Calculated properties

We ran ωB97M-V//ωB97X-D3(BJ) on the gas-phase dissociation Hthd⁺ → (CH3)2CC(OH)CHC(O)C(CH3)3⁺ (rearranged) + CH3 (parent molecule: 2,2,6,6-tetramethyl-3,5-heptanedione (enol)) (remark: not checked against measurements) and found that its energy change on dissociation at 0 K is 0.49 eV.

We ran ωB97M-V//ωB97X-D3(BJ) on the gas-phase dissociation SiH(OMe)2⁺ → Si(OMe)2⁺ + H (remark: not checked against measurements) and found that its energy change on dissociation at 0 K is 3.92 eV.

We ran ωB97M-V//ωB97X-D3(BJ) on the gas-phase dissociation AlEt2Cl⁺ → AlEtCl + C2H5⁺ (remark: not checked against measurements) and found that its energy change on dissociation at 0 K is 2.55 eV.

We ran ωB97M-V//ωB97X-D3(BJ) on SnCl4(OH2)⁺ → H2O⁺ + SnCl4 (gas phase) (remark: not checked against measurements) and found that its energy change on dissociation at 0 K is 2.46 eV.

When gas-phase elimination of atomic bromine from SiFCl2Br⁺ yielding SiFCl2⁺ is calculated with ωB97M-V//ωB97X-D3(BJ) (remark: not checked against measurements), the energy change on dissociation at 0 K is 1.07 eV.

We ran ωB97M-V//ωB97X-D3(BJ) on the gas-phase dissociation BCl2(NMe2)⁺ → BCl2 + NMe2⁺ (remark: not checked against measurements; a ground state's spin is unsure; the ion is taken intact, though it has a lower isomer) and found that its energy change on dissociation at 0 K is 5.14 eV.

When gas-phase bond cleavage in SnH(NH2)3⁻ yielding Sn(NH2)3 + H⁻ is calculated with ωB97M-V//ωB97X-D3(BJ) (remark: not checked against measurements; the ion is at best metastable), the energy change on dissociation at 0 K is 2.11 eV.

When the gas-phase dissociation SiI(OMe)⁺ → SiI⁺ + OCH3 is calculated with ωB97M-V//ωB97X-D3(BJ) (remark: not checked against measurements), the energy change on dissociation at 0 K is 3.06 eV.

We ran ωB97M-V//ωB97X-D3(BJ) on the gas-phase dissociation FeCl(CO)2⁻ → Fe(CO)2 + Cl⁻ (remark: not checked against measurements; the double hybrid and the other functionals disagree; unsure, as CCSD(T) disagrees; spin-contaminated) and found that its energy change on dissociation at 0 K is 2.51 eV.

When the gas-phase dissociation Fe(acac)2⁺ → Fe(acac)⁺ + acac (acac: acetylacetonato) is calculated with ωB97M-V//ωB97X-D3(BJ) (remark: not checked against measurements), the energy change on dissociation at 0 K is 4.13 eV.

We ran ωB97M-V//ωB97X-D3(BJ) on the gas-phase dissociation MeNHNH2⁺ → CH3NHNH⁺ + H (parent molecule: methylhydrazine) (remark: not checked against measurements) and found that its energy change on dissociation at 0 K is 2.90 eV.

When the gas-phase dissociation SnMe3(acac)⁻ → SnMe3⁻ + acac (acac: acetylacetonato) is calculated with ωB97M-V//ωB97X-D3(BJ) (remark: not checked against measurements), the energy change on dissociation at 0 K is 1.91 eV.

When the gas-phase dissociation In(C5Me5)Me2⁺ → In(C5Me5)Me⁺ + CH3 is calculated with ωB97M-V//ωB97X-D3(BJ) (remark: not checked against measurements), the energy change on dissociation at 0 K is 1.35 eV.

We ran ωB97M-V//ωB97X-D3(BJ) on the gas-phase dissociation TaF5(PH3)⁻ → TaF5⁻ + PH3 (remark: not checked against measurements) and found that its energy change on dissociation at 0 K is 0.26 eV.

When the gas-phase fragmentation [Zn(GeH3)Cl]⁺ → [ZnCl]⁺ + GeH3 is calculated with ωB97M-V//ωB97X-D3(BJ) (remark: not checked against measurements), the energy change on dissociation at 0 K is 2.10 eV.

When the gas-phase dissociation CFClBr2⁻ → CClBr2 + F⁻ is calculated with ωB97M-V//ωB97X-D3(BJ) (remark: not checked against measurements), the energy change on dissociation at 0 K is 2.43 eV.

We ran ωB97M-V//ωB97X-D3(BJ) on the gas-phase release of a singly charged fluorine cation from NbF4⁺ to form NbF3 (remark: not checked against measurements; a ground state's spin is unsure) and found that its energy change on dissociation at 0 K is 14.87 eV.

We ran ωB97M-V//ωB97X-D3(BJ) on the gas-phase dissociation Mn(MeCp)(CO)3⁺ → Mn(CO)3 + MeCp⁺ (remark: not checked against measurements; the double hybrid and the other functionals disagree; a ground state's spin is unsure) and found that its energy change on dissociation at 0 K is 5.40 eV.

When the gas-phase dissociation Fe(PF3)2⁻ → Fe(PF3) + PF3⁻ is calculated with ωB97M-V//ωB97X-D3(BJ) (remark: not checked against measurements; a ground state's spin is unsure), the energy change on dissociation at 0 K is 2.84 eV.

We ran ωB97M-V//ωB97X-D3(BJ) on the gas-phase dissociation VMe4⁺ → VMe3 + CH3⁺ (remark: not checked against measurements) and found that its energy change on dissociation at 0 K is 4.69 eV.

We ran ωB97M-V//ωB97X-D3(BJ) on the gas-phase dissociation GeMe3(SMe)⁺ → GeMe3⁺ + SMe (remark: not checked against measurements) and found that its energy change on dissociation at 0 K is 1.44 eV.

When SnH3(CF3)⁺ → CF3⁺ + SnH3 (gas phase) is calculated with ωB97M-V//ωB97X-D3(BJ) (remark: not checked against measurements), the energy change on dissociation at 0 K is 1.90 eV.

We ran ωB97M-V//ωB97X-D3(BJ) on the gas-phase dissociation HfCl3(OtBu)⁻ → HfCl3 + OtBu⁻ (remark: not checked against measurements) and found that its energy change on dissociation at 0 K is 4.36 eV.

We ran ωB97M-V//ωB97X-D3(BJ) on the gas-phase dissociation Ta(OMe)⁻ → Ta⁻ + OCH3 (remark: not checked against measurements; an atom's spin-orbit lowering may be too small) and found that its energy change on dissociation at 0 K is 4.73 eV.

We ran ωB97M-V//ωB97X-D3(BJ) on the gas-phase dissociation of the loosely bound AuCl(N2)⁻ complex into AuCl⁻ and N2 (remark: not checked against measurements) and found that its energy change on dissociation at 0 K is 0.07 eV.

We ran ωB97M-V//ωB97X-D3(BJ) on the gas-phase dissociation Si(OMe)3(OCH2CF3)⁺ → Si(OMe)3⁺ + OCH2CF3 (remark: not checked against measurements) and found that its energy change on dissociation at 0 K is 1.68 eV.

We ran ωB97M-V//ωB97X-D3(BJ) on gas-phase elimination of atomic iodine from CoI2⁺ yielding CoI⁺ (remark: not checked against measurements; includes a large, rough spin-orbit shift; a ground state's spin is unsure) and found that its energy change on dissociation at 0 K is 1.44 eV.

When [CHF2CF2CHF2]⁻ (loose complex) → F⁻ + CHF2CFCHF2 in the gas phase (parent molecule: 1,1,2,2,3,3-hexafluoropropane) is calculated with ωB97M-V//ωB97X-D3(BJ) (remark: not checked against measurements; the ion is at best metastable), the energy change on dissociation at 0 K is 1.61 eV.

We ran ωB97M-V//ωB97X-D3(BJ) on the gas-phase dissociation AlMe2(OAc)⁻ → AlMe2⁻ + OAc (remark: not checked against measurements; the ion is at best metastable) and found that its energy change on dissociation at 0 K is 4.91 eV.

When the dissociation of PbO⁻ into Pb⁻ and O in the gas phase is calculated with ωB97M-V//ωB97X-D3(BJ) (remark: not checked against measurements), the energy change on dissociation at 0 K is 4.26 eV.

We ran ωB97M-V//ωB97X-D3(BJ) on the gas-phase dissociation Ta(O)H(OiPr)2⁺ (rearranged) → TaH(OiPr)2⁺ + O (remark: not checked against measurements) and found that its energy change on dissociation at 0 K is 7.03 eV.

When the gas-phase dissociation AlMe3(NH3)⁺ → AlMe2(NH3) + CH3⁺ is calculated with ωB97M-V//ωB97X-D3(BJ) (remark: not checked against measurements), the energy change on dissociation at 0 K is 5.53 eV.